crystal	space group	case	functional	result
SrGa2B2O7	Cmcm	electrons in the conduction band	r²SCAN+SOC	S at carrier concentration 1e+18 cm⁻³ and T = 600 K -476 μV/K; S at carrier concentration 1e+19 cm⁻³ and T = 600 K -281 μV/K; S at carrier concentration 1e+20 cm⁻³ and T = 600 K -112 μV/K
elpasolite Cs2KScCl6	Fm-3m	holes	HSE06+SOC	highest power factor normalised by the relaxation time at 300 K 21 ×10¹⁰ W/(m K² s); highest power factor normalised by the relaxation time at 600 K 27 ×10¹⁰ W/(m K² s); highest power factor normalised by the relaxation time at 900 K 28 ×10¹⁰ W/(m K² s)